| crystal | symmetry | method | computed direct band gap [eV] | computed SOC-corrected band gap [eV] |
|---|---|---|---|---|
| C11H18N4O5SZn | P-1 | HSE | 5.42 | 5.42 |